{"formula": "NaCoF3", "sg": "Pnma", "xc": "HSE06 (on a learned potential's structures, which DFT didn't relax again where its forces were small, with any size correction from that potential's own relaxations, and in HSE06's lattice)", "migration barrier for F by vacancies in all three directions, by HSE06 [eV]": 0.34}